DFT results

[RPBE on rescaled r2SCAN geometries] vanadium monocarbide (space group Fm-3m), bound F–vacancy pair, with the vacancy on the C site,, F coordination: 6 V + 12 C, incl. E_f of the C vacancy, μ_F from F2(g), μ_C from elemental C (remark: not checked against measurements; run without spin, though r2SCAN would give the crystal moments): solution energy (without zero-point energy) = -2.76 eV, solution energy (with zero-point energy from r2SCAN) = -2.74 eV
[RPBE on r2SCAN geometries] palladium silicide (space group P-62m), point defect Cu_Si, most stable of the symmetry-inequivalent sites (remark: not checked against measurements): solution energy (against bulk Cu and bulk Si) = 1.43 eV
[optB86b-vdW on r2SCAN geometries] Ti5Si3 (space group P63/mcm), K substitutional on Ti, most stable of the symmetry-inequivalent sites, chemical-potential limits from the pure elements or the onset of spontaneous vacancies, other compounds neglected (remark: not checked against measurements): solution energy (Ti-rich, K from bulk K) = 4.94 eV, solution energy (Si-rich, K from bulk K) = 3.70 eV
[RPBE on r2SCAN geometries] iridium monosilicide (space group Pnma), point defect Li_Si (remark: not checked against measurements): solution energy (against bulk Li and bulk Si) = 1.80 eV
[optB86b-vdW on r2SCAN geometries] molybdenum phosphide (space group P-6m2), point defect Fe_Mo (remark: not checked against measurements): solution energy (against bulk Fe and bulk Mo) = 1.15 eV
[PBEsol on r2SCAN geometries] ScAl (space group Pm-3m), Li on Al's site, rich limits set by the pure elements or spontaneous vacancies, ignoring other compounds (remark: not checked against measurements): solution energy (Sc-rich, Li from bulk Li) = -0.37 eV, solution energy (Al-rich, Li from bulk Li) = 0.57 eV
[optB86b-vdW on r2SCAN geometries] tantalum hemicarbide (space group P-3m1), point defect Fe_C, element-rich limits at μ_i = μ_i(pure element) or where a vacancy formation energy reaches zero, other compounds neglected (remark: not checked against measurements): solution energy (Ta-rich, Fe from bulk Fe) = 4.27 eV, solution energy (C-rich, Fe from bulk Fe) = 6.26 eV
[RPBE on rescaled r2SCAN geometries] divanadium nitride (space group P-31m), point defect F_i, most favorable position, F surrounded by 6 V and 8 N atoms, supplied by HF decomposition with H2 evolution (remark: not checked against measurements): solution energy (without zero-point energy) = 2.82 eV, solution energy (with zero-point energy from r2SCAN) = 2.77 eV
[PBEsol on rescaled r2SCAN geometries] hafnium mononitride (space group Fm-3m), bound I–vacancy pair, with the vacancy on the Hf site,, I coordination: 6 N + 12 Hf, incl. E_f of the Hf vacancy, μ_I from I2(g), μ_Hf from elemental Hf (remark: not checked against measurements): solution energy (without zero-point energy) = 8.98 eV, solution energy (with zero-point energy from r2SCAN) = 9.00 eV
[r2SCAN+rVV10] amorphous SiO_x network with stoichiometry x = 1.75 (represented by Si40O70), one N2 molecule, guest in the most stable position of one cell, its centre 3.39 Å from the nearest atom of the empty glass, nearest guest–host pair N–O at 3.22 Å (remark: not checked against measurements; the glass is a bond-switching model): solution energy (from the free gas, negative if bound) = -0.31 eV, zero-point correction to the solution energy = 0.02 eV
[DFT-r2SCAN] Hf_i in amorphous TaN, largest-void insertion with ionic relaxation, mean of the per-site values (remark: not checked against measurements; a learned potential made the glass; an estimate, as the glass settled further at some sites): solution energy (against bulk Hf) = -0.74 eV
[optB86b-vdW on r2SCAN geometries] niobium diboride (space group P6/mmm), point defect Ge_i (remark: not checked against measurements; it pushes an atom of B off its site): solution energy (against bulk Ge) = 9.19 eV
[RPBE on rescaled r2SCAN geometries] osmium (space group P63/mmc), F at a vacancy trap site, fluorine uptake from gaseous F2 at a site bordered by 3 Os, counting the cost of creating the vacancy (remark: not checked against measurements): solution energy (without zero-point energy) = 3.29 eV, solution energy (with zero-point energy from r2SCAN) = 3.32 eV
[PBEsol on r2SCAN geometries] single Bi atom inserted into an amorphous SiN:H network with 20 at.% H, q = +3 e, Fermi level in mid-gap, arithmetic mean over the global-minimum sites of the cells (remark: not checked against measurements; the glass is a bond-switching model; the guest binds to a flaw of the glass in some cells): solution energy (against bulk Bi) = 4.87 eV, solution energy (against a free Bi atom) = 1.97 eV
[DFT-r2SCAN] an extra Ge atom in amorphous AlN, charge +1, Fermi level at mid-gap, mean over cells' lowest sites (remark: not checked against measurements; a learned potential made the glass; charge or spin leaves the guest in some cells): solution energy (against bulk Ge) = 2.38 eV, solution energy (against a free Ge atom) = -1.49 eV
[RPBE on r2SCAN geometries] RuAl (space group Pm-3m), Zr on Al's site (remark: not checked against measurements): solution energy (against bulk Zr and bulk Al) = -0.03 eV
[HSE06 on r2SCAN geometries] Sn_i in amorphous HfO2, q = +2 e, Fermi level in mid-gap, arithmetic mean over the global-minimum sites of the cells (remark: not checked against measurements; a learned potential made the glass; the glass settled further in some cells): solution energy (against a free Sn atom) = -2.46 eV
[PBEsol on rescaled r2SCAN geometries] dimolybdenum carbide (space group Pbcn), bound F–vacancy pair, with the vacancy on the Mo site,, F coordination: 3 Mo + 1 C, incl. E_f(V_Mo) vs. elemental Mo, F source: HF, H2 released (remark: not checked against measurements): solution energy (without zero-point energy) = 4.09 eV, solution energy (with zero-point energy from r2SCAN) = 4.04 eV
[DFT-r2SCAN] Ir_i in amorphous GeO2, q = +1 e, Fermi level in mid-gap, arithmetic mean over the global-minimum sites of the cells (remark: not checked against measurements; a learned potential made the glass): solution energy (against bulk Ir) = 2.77 eV, solution energy (against a free Ir atom) = -4.34 eV
[DFT-r2SCAN] zirconium disilicide (space group Cmcm), point defect Pd_Si, most stable of the symmetry-inequivalent sites (remark: not checked against measurements): solution energy (against bulk Pd and bulk Si) = -0.65 eV
[DFT-r2SCAN] titanium disilicide (space group Cmcm), point defect Al_Si, lowest of the nonequivalent sites, elemental-reference or zero-vacancy-energy bounds for the rich limits, equilibrium with other compounds disregarded (remark: not checked against measurements): solution energy (Ti-rich, Al from bulk Al) = -0.83 eV, solution energy (Si-rich, Al from bulk Al) = -0.12 eV
[DFT-r2SCAN] WSi2 (space group I4/mmm), interstitial Cd (remark: not checked against measurements; may not be converged with the cell's size; a lower, disordered structure isn't counted; it pushes an atom of Si off its site): solution energy (against bulk Cd) = 8.26 eV
[PBE0-D3(BJ) on r2SCAN+rVV10 geometries] a-Y2Si2O7, one H2 molecule, guest in the most stable position of one cell, its centre 2.52 Å from the nearest atom of the empty glass, nearest guest–host pair H–O at 2.38 Å (remark: not checked against measurements; a learned potential made the glass): solution energy (from the free gas, negative if bound) = -0.14 eV
[optB86b-vdW on r2SCAN geometries] IrO2 (space group P42/mnm), Pt on Ir's site (remark: not checked against measurements): solution energy (against bulk Pt and bulk Ir) = 1.11 eV
[optB86b-vdW on r2SCAN geometries] tantalum disilicide (space group P6222), point defect Sc_Ta, element-rich limits at μ_i = μ_i(pure element) or where a vacancy formation energy reaches zero, other compounds neglected (remark: not checked against measurements): solution energy (Ta-rich, Sc from bulk Sc) = -0.03 eV, solution energy (Si-rich, Sc from bulk Sc) = -1.39 eV
[r2SCAN+rVV10 on r2SCAN geometries] an extra Sn atom in amorphous Zr2Al2O7, charge +4, Fermi level at mid-gap, mean over cells' lowest sites (remark: not checked against measurements; a learned potential made the glass): solution energy (against bulk Sn) = 1.14 eV, solution energy (against a free Sn atom) = -2.24 eV
[PBEsol on r2SCAN geometries] Ru2Al3 (space group I4/mmm), point defect Pd_Ru, element-rich limits at μ_i = μ_i(pure element) or where a vacancy formation energy reaches zero, other compounds neglected (remark: not checked against measurements): solution energy (Ru-rich, Pd from bulk Pd) = -0.50 eV, solution energy (Al-rich, Pd from bulk Pd) = -2.18 eV
[DFT-r2SCAN] nickel monoaluminide (space group Pm-3m), bound He–vacancy pair, with the vacancy on the Ni site,, He neighbors: 8 Al + 6 Ni, incl. vacancy formation energy, μ(He) from He(g), μ(Ni) from elemental Ni (remark: not checked against measurements): solution energy (without zero-point energy) = 3.05 eV, solution energy (with zero-point energy) = 3.14 eV
[PBEsol on r2SCAN geometries] titanium monocarbide (space group Fm-3m), point defect Hf_Ti, element-rich limits at μ_i = μ_i(pure element) or where a vacancy formation energy reaches zero, other compounds neglected (remark: not checked against measurements): solution energy (Ti-rich, Hf from bulk Hf) = -0.87 eV, solution energy (C-rich, Hf from bulk Hf) = -1.54 eV
[DD-PBE0 on r2SCAN geometries] Ge_i in amorphous ZrO2, q = +3 e, Fermi level in mid-gap, arithmetic mean over the global-minimum sites of the cells (remark: not checked against measurements; a learned potential made the glass; charge or spin leaves the guest in some cells): solution energy (against a free Ge atom) = -3.46 eV
[DD-PBE0 on r2SCAN geometries] Mo_i in amorphous La2Si2O7, q = +5 e, Fermi level in mid-gap, arithmetic mean over the global-minimum sites of the cells (remark: not checked against measurements; a learned potential made the glass; this method may prefer other sites): solution energy (against a free Mo atom) = -5.53 eV
[DD-PBE0 on r2SCAN geometries] Co_i in amorphous Zn2SiO4, q = +3 e, Fermi level in mid-gap, arithmetic mean over the global-minimum sites of the cells (remark: not checked against measurements; a learned potential made the glass): solution energy (against a free Co atom) = -3.93 eV